Simulation summary

Within DFT (r2SCAN), interstitial gallium in orthorhombic titanium disilicide in No. 70 (remark: not checked against measurements; it pushes an atom of Si off its site) is found to have a solution energy of Ga relative to bulk Ga of 2.71 eV.
Within DFT (r2SCAN), an In atom (bonded to 5 O; 4.00 Å from the defect) at an O vacancy (charge 0; the missing O was bonded to 2 In and 1 Ga; nearest metals In at 1.7 Å, In at 1.9 Å, Ga at 2.3 Å, In at 3.3 Å and In at 3.7 Å) in amorphous In-Ga-Zn-O (In:Ga:Zn = 3:1:2) (remark: such values missed their lab check, which had only other elements; a learned potential made the glass; it may ionize in a larger cell) is found to have a QCC C_Q for In-115 of -205 MHz and an electric field gradient asymmetry parameter of 0.60.
Within r2SCAN+rVV10 with HSE06 band edges, interstitial silicon in orthorhombic GeAsSe in No. 52 (in the growth that favours it most, with chemical potentials relative to the elements of -0.51 eV for Si) (remark: a lower state may be missing; the guest may have taken a host atom's site; not checked against measurements) is found to have a ΔEf(q = 0) with the Fermi energy at the VBM of 2.62 eV and an E_form (EF at midgap) of 2.62 eV.
Within PBE0-D3(BJ)//ωB97X-D3(BJ), gaseous RuBr3 (name: ruthenium tribromide) is found to have a spin-state splitting E_sextet − E_quartet (no ZPE) of 0.21 eV and a ΔEel(quartet → doublet) of 0.50 eV.
Within optB88-vdW//rev-vdW-DF2, the reaction CH3CH2CH2CH2* → CH3CH2CH2CH* + H* on Si-terminated NbSi2(10-12) (remark: the same calculation in rev-vdW-DF2 missed its lab check; the barrier may be too low, as DFT didn't follow the whole path) is found to have a forward activation barrier from the adsorbed reactant of 0.92 eV.
Within HSE06 + transition-state theory with a kT/h prefactor, an O vacancy near the interface of amorphous HfO2 on amorphous InGaZnO4 (0.7 Å into the amorphous HfO2 from interface 2, total charge +2, reaction: H in the O vacancy + H on a nearby anion → the vacancy + H2) (remark: one path at one site in one model; the reactants have a lower arrangement; not checked against measurements) is found to have a lg(kf/s⁻¹), ZPE-corrected, at 125 °C of 8.3 and a lg(kf/s⁻¹), ZPE-corrected, at 400 °C of 10.4.
Within HSE06 ΔSCF, an O atom (bonded to 3 Ga at 1.86 to 2.02 Å and 1 Zn at 2.12 Å; 6.3 Å into the amorphous InGa3Zn2O8 from the interface) in a stack of a-HfO2/a-InGa3Zn2O8 stack (remark: atoms' shifts narrowly missed their lab check; one small model of the interface) is found to have an O 1s binding energy shift relative to the average inside the amorphous InGa3Zn2O8 of 1.06 eV.
a near-interface Ge dangling-bond defect backed by one Ge and two Si at SiO2 on relaxed Si0.5Ge0.5(001) (0.5 Å into the Si0.5Ge0.5 from interface 2, total charge 0, reaction: Ge• + H2 → Ge-H + H) was studied in RPBE (remark: one path at one site in one model; the released atom ends up bonded, not free; the same calculation in HSE06 missed its lab check), where its Ea,rev equals 0.75 eV.